PtNi$_6$AgAl$_8$ in #65, V$_\text{Ni}$ (q = 0) (site 3 of 3), periodic cell with 32 atoms by HSE12s → density of states within about 0.4 eV of the Fermi energy 0.269 states/eV per atom